According to rev-vdW-DF2, ordered PtS₀.₇₅SeTe₀.₂₅ [Pm] (+2% biaxial strain in the (001) plane) has a unit-cell parameter a of 7.488 Å, a lattice constant b of 3.754 Å, a cell parameter along the c axis of 9.371 Å, a mass per unit volume of 8.323 g/cm3, a mean nearest-neighbour (NN) spacing of 2.390 Å and a shortest bond length from Te to its first coordination sphere of 2.602 Å.

At the PBE level, CsKI2 [P-3m1] shows a mass per unit volume of 3.323 g/cm3, a mean nearest-neighbour (NN) spacing of 3.707 Å, a unit-cell parameter a of 5.184 Å, a cell parameter along the c axis of 9.142 Å and a mean K-site bond distance (CN = 6) of 3.645 Å.

According to PBEsol, ordered PbS₀.₅Se₀.₅ [R-3m] (+1% biaxial strain in the (0001) plane) has a V/N of 27.3 Å^3/atom.

At the PBE level, ordered Sn₀.₇₅Ge₀.₂₅ [P-4m2] (-2.4% biaxial strain in the (001) plane, other dimensions held) (remark: without LO-TO splitting) shows a highest phonon wavenumber at q = 0 (without LO–TO splitting) of 213 cm^-1.